DFT results

## H2O2 on Cp-precovered Rh(111) (1.9 Cp/nm²), 1.57 nm² cell
rev-vdW-DF2 results
sum of net atomic Bader charges over the adsorbate: -0.10 e
work-function difference between the surface with and without the adsorbate: 0.15 eV
highest harmonic vibrational frequency of the adsorbate: 3337 1/cm

## Si* on Ru(0001) with 11.8 pre-adsorbed Si* per nm², 1.02 nm² cell
rev-vdW-DF2 results
remark: the layer has a lower arrangement that the search missed
sum of net atomic Bader charges over the adsorbate: 0.21 e
work-function difference between the surface with and without the adsorbate: -0.10 eV
highest harmonic vibrational frequency of the adsorbate: 305 1/cm

## Ir(CH2CHCHCH2)Cp adsorbed on Ir(211) precovered with 1.6 (Cp) per nm², 1.82 nm² cell
rev-vdW-DF2 results
sum of net atomic Bader charges over the adsorbate: -0.05 e
work-function difference between the surface with and without the adsorbate: -0.40 eV
highest harmonic vibrational frequency of the adsorbate: 3153 1/cm

## MoOCl4 adsorbed on Mo(321) precovered with 7.2 Cl per nm², 1.11 nm² cell
rev-vdW-DF2 results
remark: an adsorbed state may be short-lived; it may split as it lands
sum of net atomic Bader charges over the adsorbate: -1.90 e
work-function difference between the surface with and without the adsorbate: 0.38 eV
highest harmonic vibrational frequency of the adsorbate: 636 1/cm